Calculated properties

SrNaSb (space group P6̄2m) by GGA-PBEsol -> elastic Debye temperature 246.4 K
B3N2P (space group I-4m2) by GGA-PBEsol -> lowest optical phonon at the zone centre (negative if imaginary) 350.4 cm⁻¹, mean lattice thermal conductivity at 300 K 194.5 W/(m K), lattice thermal conductivity across the c axis at 300 K 221.3 W/(m K), mean lattice thermal conductivity at 300 K with a single isotope of each element 213.6 W/(m K)
NiAs-type nickel(II) sulfide, -0.8% axial strain in the [11̄00] direction by GGA-PBEsol -> electron-phonon coupling constant λ 0.765, electrons' mean free path at 300 K 3.078 nm
Sc₄SN₃ (space group Pm3̄m) by PET-OMAD-S (machine-learned potential) -> transverse speed of sound in a polycrystal 5.682 km/s, elastic Debye temperature 800.9 K
RuTiGe (space group P4/nmm) by PET-MAD-S 1.6 (machine-learned potential) -> bulk modulus 151 GPa
Sr5Pb3 (space group I4/mmm) by GGA-PBE -> calculated band gap 0.00 eV
Ga₂NP (space group Pmc2₁) by GGA-PBEsol (remark: without LO-TO splitting) -> highest zone-center phonon 577 cm-1
zinc-blende aluminum arsenide (space group F4̄3m), -3.6% axial strain in the [110] direction by LDA -> electron effective mass 0.32 m_e [measured: unstrained AlAs (F-43m): electron mass 0.35 m_e (density-of-states, approximate)]
TaZrC₂ (space group P4/mmm) by GGA-PBEsol -> elastic Debye temperature 651.3 K
ordered AlSb₀.₇₅As₀.₂₅ (space group P4̄3m) by revPBE+D3(BJ) (remark: doubtful: it includes the strain energy of another functional's geometry) -> energy of mixing from AlAs and AlSb in the F-43m structure 22.27 meV/atom
AlCu (space group Pmmn) by GGA-PBE -> density of states within about 0.2 eV of the Fermi level 0.244 states/eV per atom, mean Fermi velocity 8.270 10⁵ m/s
Al₃Sr₂BaSi₃H₃ (space group R3) by PET-OMAD-S (machine-learned potential) -> transverse speed of sound in a polycrystal 3.313 km/s, elastic Debye temperature 407.7 K
AlTi₂N (space group P6₃/mmc), (0001) in-plane biaxial strain of -1% by BLYP -> density of states within about 0.2 eV of the Fermi level 0.492 states/eV per atom, energy relative to the unstrained cell 2.525 meV/atom, mean in-plane stress, positive in tension -3.134 GPa
B2 TiRu by r²SCAN -> resistivity at 300 K 5.3 μΩ cm
ordered K₁.₇₅Na₀.₂₅S (space group P4̄3m) by GGA-PBEsol -> formation energy -1.06 eV/atom
PtRu₃ (space group P6̄m2) by r²SCAN -> resistivity at 300 K 11.2 μΩ cm